First-principles data

* TaNb7As3P5 [C2]: LDA computed energy of the lowest unoccupied state relative to the highest occupied state 0.000 eV
* Ba<sub>3</sub>WO<sub>6</sub> (tribarium tungstate) [C2/m]: PET-MAD-S 1.6 (machine-learned potential) bulk modulus B 100 GPa
* Mo<sub>3</sub>Ti [P2<sub>1</sub>/m], (010) face, 8.8 Å thick film: HSE06 N(E) within ~0.2 eV of E<sub>F</sub> 0.472 states/eV per atom
* Y<sub>4</sub>CTe<sub>2</sub> [C2/m], (001) face, 14.6 Å thick film: PBEsol surface energy σ 0.60 J/m^2
* GaOs<sub>2</sub>Co<sub>2</sub> [Cm]: LDA (remark: doubtful: it includes the strain energy of another functional's geometry) ΔH<sub>mix</sub> relative to Os<sub>4</sub>Ga (I4/m) and Co<sub>4</sub>Ga (I4/m) -32.33 meV/atom
* Cu<sub>3</sub>Ni [I4/mmm], neutral hydrogen in an interstitial position (H<sub>i</sub>), periodic cell with 32 atoms: PBEsol N(E) within ~0.4 eV of E<sub>F</sub> 0.547 states/eV per atom
* PdSi (palladium monosilicide) [P4/nmm]: r²SCAN bulk modulus B 164 GPa
* 2H-barium nickelate [P6<sub>3</sub>/mmc], gold on the nickel site (AuNi), 1 of 6 replaced: HLE17 total spin magnetic moment of the cell 0.991 μB, maximum site-projected spin moment 0.468 μB